NbWSe2Te2 (P-6m2) / LDA (remark: doubtful) / density of states within about 0.4 eV of the Fermi level: 0.510 states/eV per atom
ordered InSe$_{0.5}$S$_{0.5}$ (P$\bar{6}$m2, No. 187), point defect Zn$_{In}$ (next to 1 In and 3 S), dopant: Zn, 6.25% / r²SCAN+D3(BJ) (remark: doubtful: the moment doesn't fit the electron count, so bands are partly filled on this k-mesh) / net spin moment of the cell: 0.555 μB / largest spin moment on one atom: 0.034 μB
B20 ruthenium monosilicide, point defect Ni$_{Ru}$, sublattice concentration 1/16 / PBE / lattice constant a: 4.722 Å / mean distance from the doped site to its 13 nearest neighbours: 2.672 Å / change in volume per atom: -0.878 %
MgAg3 (I4/mmm), (100) surface, 10.2 Å film / PW91 (remark: doubtful: it includes the strain energy of another functional's geometry) / surface energy: 0.9 J/m²
PtCuAl$_4$ (P4/mmm, No. 123) / PET-MAD-S 1.6 (machine-learned potential) (remark: without LO-TO splitting) / top optical phonon: 320 cm⁻¹
ordered Hf$_{0.5}$Zr$_{0.5}$Si, film, in (010) orientation,, thickness ≈ 11 Å, indices referred to the ordered cell, Ta substituted for the outermost Zr / r2SCAN / density of states within about 0.2 eV of the Fermi level: 0.601 states/eV per atom
tin monoxide (SnO) (Pmn2$_1$, No. 31), freestanding sheet, 4 layers thick / r2SCAN / electron affinity: 3.3 eV [experiment: SnO (P4/nmm): electron affinity = 3.8 eV (printed film about 4 nm thick, UPS)]
LiP$_5$ (Pna2$_1$, No. 33), point defect Si$_{P}$ (site 5 of 5), sublattice concentration 1/20 / PBEsol / calculated widest gap near the Fermi level: 0.251 eV
Ba2Sn (Pnma), (010) surface, 11.1 Å film / r2SCAN (remark: doubtful: it includes the strain energy of another functional's geometry) / surface energy: 0.5 J/m²
GeCSi$_6$ (R3, No. 146), point defect As$_{Ge}$, sublattice concentration 1/4 / PBEsol (remark: doubtful: it includes the strain energy of another functional's geometry) / substitution energy: 0.4 eV
ferrous chloride (FeCl$_2$) (R$\bar{3}$m, No. 166), freestanding sheet, 3 layers thick / PBEsol / work function: 5.1 eV
ordered InAs$_{0.5}$Sb$_{0.5}$ (R$\bar{3}$m, No. 166), neutral point defect V$_{As}$, 28-atom simulation cell / PBE / mean outward shift of the defect site's first shell of neighbours: 0.345 Å / largest shift of a host atom: 0.373 Å
Mo2SeTe3 (P-6m2), Cl substituting for Se, 1 in 6 / LDA (remark: doubtful: it includes the strain energy of another functional's geometry) / substitution energy: 0.2 eV
Al4PBi2Sb (P3m1), neutral P vacancy, 32-atom cell / r2SCAN / density of states within about 0.4 eV of the Fermi level: 0.139 states/eV per atom
In$_4$AlGaN$_6$ (Cm, No. 8) / PET-OMat-S (machine-learned potential) / shear modulus (Hill average): 69.33 GPa / Young's modulus (Hill average): 177.7 GPa / highest zone-centre vibration of the computed cell: 660.5 cm⁻¹ / energy of mixing from In2AlN3 and In2GaN3 in the Cm structure: 1.046 meV/atom / Poisson's ratio (Hill average): 0.281 / Vickers hardness (empirical estimate): 10.47 GPa
In$_2$Hf$_2$O$_7$ (C2/m, No. 12) / AM05 / energy of formation: -2.5 eV per atom